First-principles data

Within r²SCAN, CaPt2InSi (P4/nmm, tetragonal) (remark: metallic, and in good metals electrons carry most of the heat) is found to have a B/G of 4.09, a longitudinal elastic wave velocity (v_l) of 3.98 km s⁻¹, a v_t of 1.71 km s⁻¹, a mean sound velocity v_m of 1.93 km s⁻¹, a Θ_D of 213 K and a minimum phonon thermal conductivity of 0.57 W/(m K).
LiPbPO4 (Pna21) was studied in r²SCAN, where its B/G equals 1.64, its longitudinal elastic wave velocity (v_l) equals 4.04 km s⁻¹, its v_t equals 2.35 km s⁻¹, its mean sound velocity v_m equals 2.60 km s⁻¹, its Θ_D equals 328 K and its minimum phonon thermal conductivity equals 0.87 W/(m K).